Calculated properties

hydroxylated α-Al2O3(0001), with 15.3 bridging OH per nm², surface O atom (bonded to 2 Al, and to Zr of the adsorbate; level with the adsorbate-free surface's top heavy atom; one of 2 alike) beside the adsorbed product of the step O-H* + O-ZrCl3* → (O)2ZrCl2* + HCl (earlier: ZrCl4 binds at O-H and loses Cl as HCl), coverage 0.73 per nm² / r²SCAN ΔSCF on r²SCAN+rVV10 geometries (remark: its lab check passed, but had no case like this; the product may have lower forms) / core-level O 1s binding-energy shift (relative to the substrate's own line) -0.02 eV / initial-state part of the O 1s shift (relative to the substrate's own line) 0.20 eV
amorphous HfO2 on monolayer WSe2, O atom (bonded to 2 Hf at 1.97 to 1.98 Å with an angle of 106°; 3.4 Å from the defect's centre; 1.9 Å into the amorphous HfO2 from the interface) at an O vacancy with added F (charge +1; 0.5 Å into the amorphous HfO2 from the interface) in a stack / r²SCAN ΔSCF on HSE06+D3(BJ) geometries (remark: atoms' shifts narrowly missed their lab check; one small model of the interface; includes a wider rearrangement of the stack; atoms move off their sites) / core-level O 1s binding-energy shift (relative to the mean line inside the amorphous HfO2 without the defect) -0.80 eV
amorphous oxide of In and Zn in the atomic ratio 5:1, O atom (neighbours Zn at 1.90 Å (which has 4 O), In at 2.14 Å (5 O), In at 2.17 Å (6 O), In at 2.48 Å (7 O); 3.91 Å from the defect) at an O vacancy holding one H (charge -1; as H on metal; the missing O was bonded to 3 In; nearest metals In at 1.9 Å, In at 2.0 Å, In at 3.4 Å, In at 3.5 Å and Zn at 3.5 Å) / HSE06 ΔSCF on r²SCAN geometries (remark: not checked against measurements; a learned potential made the glass; it may ionize in a larger cell; metals trap two of the electrons, and in HSE06 such forms are almost never as stable as charge +1; without the cell's charged background, about 0.2 eV higher per unit of positive charge) / core-level O 1s binding-energy shift (relative to its element's mean in the defect-free film) -0.93 eV
a-InGaZnO (In:Ga:Zn = 1:2:1), O atom (neighbours Ga at 1.84 Å (which has 4 O), Ga at 1.89 Å (4 O), Zn at 2.01 Å (4 O); H at 2.19 Å; 2.19 Å from the defect) at interstitial H (charge -1; as H on metal; nearest metals In at 1.7 Å, Ga at 1.8 Å, Ga at 2.5 Å, Zn at 3.1 Å and Ga at 3.4 Å) / r²SCAN ΔSCF (remark: not checked against measurements; a learned potential made the glass; usually not the lowest form at this charge; includes a lasting rearrangement of the glass; without the cell's charged background, about 0.2 eV higher per unit of positive charge) / core-level O 1s binding-energy shift (relative to its element's mean in the defect-free film) -0.47 eV
amorphous oxide of Ga and Zn in the atomic ratio 1:5, O atom (neighbours Zn at 1.78 Å (which has 3 O), Zn at 1.91 Å (4 O), Zn at 1.91 Å (4 O); 3.05 Å from the defect) at an O vacancy holding one H (charge +1; as H on metal; the missing O was bonded to 1 Ga and 2 Zn; nearest metals Ga at 1.8 Å, Zn at 1.9 Å, Zn at 2.4 Å, Zn at 3.3 Å and Zn at 3.6 Å) / HSE06 ΔSCF on r²SCAN geometries (remark: not checked against measurements; a learned potential made the glass; without the cell's charged background, about 0.2 eV higher per unit of positive charge) / core-level O 1s binding-energy shift (relative to its element's mean in the defect-free film) -0.28 eV
m-zirconium(IV) oxide, Ga replacing Zr paired with Ge replacing Zr, charge -1, atom: O with 1 Ge at 1.88 Å and 2 Zr at 2.20 to 2.22 Å, 1.9 Å from the defect / r²SCAN ΔSCF (remark: such values missed their lab check) / core-level O 1s binding-energy shift (relative to the same site in the perfect crystal) -0.26 eV / core-level O 1s binding-energy shift (relative to the mean over O's sites in the perfect crystal) -0.03 eV / initial-state part of the O 1s shift (relative to the same site in the perfect crystal) -0.18 eV / final-state (screening) part of the O 1s shift (relative to the same site in the perfect crystal) -0.08 eV
a-InGaZnO (In:Ga:Zn = 10:1:1), O atom (neighbours Ga at 1.88 Å (which has 4 O), In at 2.05 Å (5 O), In at 2.14 Å (3 O); 2.66 Å from the defect) at an O vacancy with one H 2.3 Å away (charge -1; as H on metal; the missing O was bonded to 3 In; the metals nearest to the vacant site are In at 1.5 Å, In at 1.9 Å, In at 2.3 Å, In at 3.1 Å and In at 3.5 Å) / HSE06 ΔSCF on r²SCAN geometries (remark: not checked against measurements; a learned potential made the glass; it may ionize in a larger cell; metals trap two of the electrons, and in HSE06 such forms are almost never as stable as charge +1; without the cell's charged background, about 0.2 eV higher per unit of positive charge) / core-level O 1s binding-energy shift (relative to its element's mean in the defect-free film) 0.60 eV
a-InGaZnO (In:Ga:Zn = 1:3:2), O atom (neighbours Ga at 1.82 Å (which has 4 O), Ga at 1.89 Å (5 O), Zn at 1.97 Å (5 O)), defect-free, quenched sample 6 / LAK ΔSCF on r²SCAN geometries (remark: not checked against measurements; a learned potential made the glass) / core-level O 1s binding-energy shift (relative to its element's mean in the defect-free film) 0.01 eV
aminated monoclinic HfO2(001) (bridging NH2: 3.8 nm⁻², bridging OH: 3.8 nm⁻²), O atom (bonded to Mo; accepting an H bond from N; one of 2 alike) of intact adsorbed MoO2Cl2, coverage 0.95 per nm² / HSE06 ΔSCF on r²SCAN+rVV10 geometries (remark: not checked against measurements; the surface is metastable, as it has a lower form) / core-level O 1s binding-energy shift (relative to O bonded to Mo in gaseous MoO2Cl2) -3.09 eV
Al2O3 on Al0.25Ga0.75N(0001), O atom (bonded to 3 Al at 1.73 to 1.94 Å; 1.9 Å from the defect's centre; 4.2 Å into the amorphous Al2O3 from the interface at the Ga face (0001) of Al0.25Ga0.75N) at an O vacancy (charge 0; 2.7 Å into the amorphous Al2O3 from the interface at the Ga face (0001) of Al0.25Ga0.75N) in a stack / r²SCAN ΔSCF on HSE06 geometries (remark: atoms' shifts narrowly missed their lab check; one small model of the interface; the glass has partly ordered; atoms move off their sites) / core-level O 1s binding-energy shift (relative to the mean line inside the amorphous Al2O3 without the defect) -0.59 eV
HfO2/SiO2 on Si0.75Ge0.25(001) pseudomorphically strained to Si, O atom (bonded to 2 Si at 1.60 to 1.64 Å with an angle of 143°; 5.0 Å from the defect's centre; 1.1 Å into the amorphous SiO2 from the Si0.75Ge0.25/SiO2 interface at the channel's upper face) at a Si vacancy with added 3 H (charge -1; 3.2 Å into the Si0.75Ge0.25 from the Si0.75Ge0.25/SiO2 interface at the channel's upper face) in a stack / PBEsol ΔSCF on HSE06 geometries (remark: atoms' shifts narrowly missed their lab check; one small model of the interface; the alloy is an ordered stand-in) / core-level O 1s binding-energy shift (relative to the mean line inside the amorphous SiO2 on the channel's upper face without the defect) -0.70 eV / initial-state part of the O 1s shift (relative to the mean line inside the amorphous SiO2 on the channel's upper face without the defect) -0.30 eV / final-state (screening) part of the O 1s shift (relative to the mean line inside the amorphous SiO2 on the channel's upper face without the defect) -0.40 eV
amorphous oxide of Ga and Zn in the atomic ratio 5:1, O atom (neighbours Ga at 1.85 Å (which has 4 O), Ga at 1.91 Å (5 O), Ga at 2.00 Å (5 O)), defect-free, quenched sample 4 / LAK ΔSCF on r²SCAN geometries (remark: not checked against measurements; a learned potential made the glass) / core-level O 1s binding-energy shift (relative to its element's mean in the defect-free film) -0.25 eV
hydroxylated (0001) surface of hexagonal La2O3 with 10.0 OH groups per nm², O atom (bonded to H and C, and to La of the surface; donating an H bond to O) of intact adsorbed acetylacetone (enol), coverage 0.83 per nm² / HSE06 ΔSCF on r²SCAN+rVV10 geometries (remark: not checked against measurements; one of several forms of this termination; the surface is metastable, as it has a lower form; at best metastable, as a reacted form is lower; a bond of the surface opens; a little less sure, as it converged slowly) / core-level O 1s binding-energy shift (relative to O bonded to H and C in gaseous Hacac) -3.04 eV
OH/H-terminated Ge(100)-(2×1) (one of each per dimer, all OH on the same side of the dimer row), O atom (in C9H21O3Ti; bonded to C and Ti; one of 3 alike) of the adsorbed product of the step O-H* + Ti(OiPr)4 → O-Ti(OiPr)3* + iPrOH, coverage 0.78 per nm² / PBEsol ΔSCF on r²SCAN+rVV10 geometries (remark: not checked against measurements; the product may have lower forms) / core-level O 1s binding-energy shift (relative to O bonded to C and Ti in gaseous Ti(OiPr)4) -0.52 eV
amorphous oxide of In and Zn in the atomic ratio 1:2, O atom (neighbours Zn at 2.02 Å (which has 4 O), In at 2.12 Å (5 O), Zn at 2.16 Å (5 O), In at 2.19 Å (4 O); 2.85 Å from the defect) at an O vacancy (charge 0; the missing O was bonded to 2 In and 1 Zn; nearest metals Zn at 1.6 Å, In at 1.7 Å, In at 1.8 Å, In at 3.3 Å and Zn at 3.6 Å) / HSE06 ΔSCF on r²SCAN geometries (remark: not checked against measurements; a learned potential made the glass) / core-level O 1s binding-energy shift (relative to its element's mean in the defect-free film) 0.29 eV
MgO in Fm-3m, Al on Mg's site next to B on Mg's site, charge +2, atom: O with 1 B at 1.41 Å and 4 Mg at 2.17 to 2.25 Å, 1.4 Å from the defect / HSE06 ΔSCF on r²SCAN geometries (remark: such values missed their lab check) / core-level O 1s binding-energy shift (relative to the perfect crystal) 2.66 eV
a-InGaZnO (In:Ga:Zn = 3:1:2), O atom (of those within 4 Å) whose 1s level changes most at an O vacancy holding two H (charge 0) / LAK ΔSCF on r²SCAN geometries (remark: not checked against measurements; a learned potential made the glass; some sites include a lasting rearrangement of the glass) / core-level O 1s binding-energy shift (relative to its element's mean in the defect-free film, mean over 8 sites) -0.10 eV / core-level O 1s binding-energy shift (relative to its element's mean in the defect-free film, lowest of 8 sites) -0.63 eV / core-level O 1s binding-energy shift (relative to its element's mean in the defect-free film, highest of 8 sites) 0.48 eV / scatter (1σ) of the core-level O 1s binding-energy shift (over 8 sites) 0.39 eV
a-InGaZnO (In:Ga:Zn = 1:1:2), O atom (neighbours Zn at 1.96 Å (which has 4 O), Zn at 1.99 Å (3 O), Zn at 2.05 Å (4 O), In at 2.08 Å (6 O); 2.52 Å from the defect) at an O vacancy with one H 2.1 Å away (charge -1; as H on metal; the missing O was bonded to 2 Ga and 1 Zn; the metals nearest to the vacant site are Ga at 1.4 Å, Ga at 1.4 Å, Zn at 2.1 Å, In at 3.1 Å and Zn at 3.1 Å) / r²SCAN ΔSCF (remark: not checked against measurements; a learned potential made the glass; metals trap two of the electrons, and in HSE06 such forms are almost never as stable as charge +1; without the cell's charged background, about 0.2 eV higher per unit of positive charge) / core-level O 1s binding-energy shift (relative to its element's mean in the defect-free film) -0.98 eV
film of HfO2 on SiO2-covered Si(110), O atom (bonded to 4 Hf at 2.03 to 2.77 Å; 2.6 Å from the defect's centre; 1.1 Å into the amorphous HfO2 from the SiO2/HfO2 interface nearest the channel's upper face) at an O vacancy (charge 0; 1.5 Å into the amorphous HfO2 from the SiO2/HfO2 interface nearest the channel's upper face) in a stack / HSE06 ΔSCF (remark: atoms' shifts narrowly missed their lab check; one small model of the interface; includes this model's interface dipole) / core-level O 1s binding-energy shift (relative to the mean line inside the amorphous SiO2 on the channel's upper face without the defect) -1.21 eV
amorphous SiO2 with 4.1 OH groups/nm², O atom (in CH5OSi; bonded to H and Si; accepting an H bond from O) of the adsorbed product of the step O-SiHMe(OEt)* + H2O → O-SiHMe(OH)* + EtOH (earlier: SiHMe(OEt)2 binds at O-H and loses OEt as EtOH), coverage 0.69 per nm² / HSE06 ΔSCF on r²SCAN+rVV10 geometries (remark: not checked against measurements; one small patch, and a learned potential made the glass; the surface is metastable, as it has a lower form; the product may have lower forms) / core-level O 1s binding-energy shift (relative to O bonded to 2 H in gaseous H2O) -1.20 eV
amorphous In-Ga-Zn oxide (In:Ga:Zn = 1:4:1), O atom (neighbours Ga at 1.86 Å (which has 4 O), Ga at 1.90 Å (4 O), Ga at 2.03 Å (5 O); 2.52 Å from the defect) at an O vacancy (charge +2; the missing O was bonded to 1 In and 2 Ga; nearest metals Ga at 2.6 Å, In at 2.6 Å, Ga at 2.8 Å, Ga at 3.0 Å and Ga at 3.2 Å) / r²SCAN ΔSCF (remark: not checked against measurements; a learned potential made the glass; without the cell's charged background, about 0.2 eV higher per unit of positive charge) / core-level O 1s binding-energy shift (relative to its element's mean in the defect-free film) 0.53 eV
a-Al2O3/β-Ga2O3(-201), O atom (bonded to 3 Al at 1.76 to 2.04 Å; 1.7 Å from the defect's centre; 3.5 Å into the amorphous Al2O3 from the interface) at an O vacancy (charge +2; 1.9 Å into the amorphous Al2O3 from the interface) in a stack / HSE06 ΔSCF (remark: atoms' shifts narrowly missed their lab check; one small model of the interface; the glass has partly ordered) / core-level O 1s binding-energy shift (relative to the same atom without the defect) 1.75 eV
amorphous In-Ga-Zn oxide (In:Ga:Zn = 3:2:1), O atom (neighbours Ga at 1.83 Å (which has 4 O), Zn at 2.00 Å (5 O), In at 2.38 Å (6 O), In at 2.38 Å (5 O); 2.33 Å from the defect) at an O vacancy (charge +2; the missing O was bonded to 1 In, 1 Ga and 2 Zn; nearest metals Ga at 2.3 Å, Zn at 2.3 Å, Zn at 2.5 Å, In at 2.6 Å and Zn at 3.1 Å) / r²SCAN ΔSCF (remark: not checked against measurements; a learned potential made the glass; without the cell's charged background, about 0.2 eV higher per unit of positive charge) / core-level O 1s binding-energy shift (relative to its element's mean in the defect-free film) 0.44 eV
bare a-InGaZnO4, O atom (bonded to C, and to Zn of the surface) of intact adsorbed dicobalt hexacarbonyl tert-butylacetylene, coverage 0.86 per nm² / r²SCAN ΔSCF on r²SCAN+rVV10 geometries (remark: not checked against measurements; one small patch, and a learned potential made the glass) / core-level O 1s binding-energy shift (relative to O bonded to C in gaseous CCTBA) 0.16 eV
amorphous In-Ga-Zn oxide (In:Ga:Zn = 2:1:2), O atom (neighbours Ga at 1.85 Å (which has 4 O), Ga at 1.85 Å (4 O), In at 2.31 Å (5 O); 2.44 Å from the defect) at an O vacancy (charge 0; the missing O was bonded to 2 In and 2 Ga; nearest metals In at 1.9 Å, Ga at 2.1 Å, Ga at 2.2 Å, In at 2.4 Å and Zn at 2.9 Å) / r²SCAN ΔSCF (remark: not checked against measurements; a learned potential made the glass; it may ionize in a larger cell) / core-level O 1s binding-energy shift (relative to its element's mean in the defect-free film) 0.24 eV
a-Al2O3 on a-InGaZnO4, O atom (bonded to 3 Al at 1.82 to 2.13 Å and 1 In at 2.13 Å; bonded to the added In; 4.0 Å into the amorphous Al2O3 from the interface) at In on Al's site (charge 0; 5.1 Å into the amorphous Al2O3 from the interface) in a stack / PBEsol ΔSCF on HSE06 geometries (remark: atoms' shifts narrowly missed their lab check; one small model of the interface) / core-level O 1s binding-energy shift (relative to the same atom without the defect) 0.34 eV / initial-state part of the O 1s shift (relative to the same atom without the defect) 0.75 eV / final-state (screening) part of the O 1s shift (relative to the same atom without the defect) -0.41 eV
amorphous Ga-Zn oxide (Ga:Zn = 1:2), O atom (of those within 4 Å) whose 1s level changes most at an O vacancy holding one H (charge +1) / r²SCAN ΔSCF (remark: not checked against measurements; a learned potential made the glass; without the cell's charged background, about 0.2 eV higher per unit of positive charge; some sites include a lasting rearrangement of the glass) / core-level O 1s binding-energy shift (relative to its element's mean in the defect-free film, mean over 21 sites) 0.21 eV / core-level O 1s binding-energy shift (relative to its element's mean in the defect-free film, lowest of 21 sites) -0.63 eV / core-level O 1s binding-energy shift (relative to its element's mean in the defect-free film, highest of 21 sites) 0.92 eV / core-level O 1s binding-energy shift (relative to its element's mean in the defect-free film, mean over the 5 sites where it's bonded to 1 Ga and 2 Zn) -0.03 eV / core-level O 1s binding-energy shift (relative to its element's mean in the defect-free film, mean over the 10 sites where it's bonded to 1 Ga and 3 Zn) 0.23 eV
bare β-Si3N4 (0001) surface, O atom (in C5MoO5; bonded to C, and to Si of the surface; O-C 1.27 Å, O-surface Si 1.84 Å) of reacted Mo(CO)6 (split into C5MoO5 (on N and Si) and CO (on N and Si)), coverage 0.67 per nm² / PBEsol ΔSCF on r²SCAN+rVV10 geometries (remark: not checked against measurements; the surface is metastable, as it has a lower form; other products may be lower) / core-level O 1s binding-energy shift (relative to O bonded to C in gaseous hexacarbonylmolybdenum) -1.41 eV
amorphous ZrO2 on amorphous Al2O3, O atom (bonded to 3 Zr at 2.00 to 2.58 Å; 2.4 Å from the defect's centre; 5.4 Å into the amorphous ZrO2 from the other interface) at interstitial H (charge -1; 5.2 Å into the amorphous ZrO2 from the interface) in a stack / PBEsol ΔSCF on HSE06 geometries (remark: atoms' shifts narrowly missed their lab check; one small model of the interface; includes a wider rearrangement of the stack) / core-level O 1s binding-energy shift (relative to the mean line inside the amorphous ZrO2 without the defect) -0.47 eV / initial-state part of the O 1s shift (relative to the mean line inside the amorphous ZrO2 without the defect) -0.32 eV / final-state (screening) part of the O 1s shift (relative to the mean line inside the amorphous ZrO2 without the defect) -0.15 eV
HfO2 (monoclinic, (001) orientation) on SiO2 (amorphous), O atom (bonded to 4 Hf at 2.18 to 2.23 Å; 3.1 Å from the defect's centre; 2.6 Å into the monoclinic HfO2 from the interface) at an O vacancy (charge 0; 0.8 Å into the monoclinic HfO2 from the interface) in a stack / HSE06 ΔSCF (remark: atoms' shifts narrowly missed their lab check; one small model of the interface) / core-level O 1s binding-energy shift (relative to the same atom without the defect) 0.01 eV
a-HfO2 on a-InGaZnO4, O atom (bonded to 1 H at 0.97 Å, 1 Ga at 1.81 Å and 1 Zn at 2.05 Å; bonded to the added H; 5.9 Å into the amorphous InGaZnO4 from the interface) at an O vacancy with added 2 H (charge +4; 5.5 Å into the amorphous InGaZnO4 from the interface) in a stack / r²SCAN ΔSCF on HSE06 geometries (remark: atoms' shifts narrowly missed their lab check; one small model of the interface; includes a wider rearrangement of the stack; atoms move off their sites; the passivant doesn't stay bonded at the defect) / core-level O 1s binding-energy shift (relative to the same atom without the defect) 2.02 eV
amorphous oxide of In and Zn in the atomic ratio 1:3, O atom (of a hydroxyl; neighbours Zn at 2.12 Å (which has 4 O), In at 2.21 Å (6 O), In at 2.27 Å (4 O); H at 0.969 Å; 0.97 Å from the defect) at an O vacancy holding two H (charge +2; as one H on metal and a hydroxyl; the missing O was bonded to 1 In and 3 Zn; nearest metals In at 1.9 Å, Zn at 2.2 Å, Zn at 2.2 Å, Zn at 2.3 Å and In at 3.3 Å) / r²SCAN ΔSCF (remark: a learned potential made the glass; without the cell's charged background, about 0.2 eV higher per unit of positive charge) / core-level O 1s binding-energy shift (relative to its element's mean in the defect-free film) 2.00 eV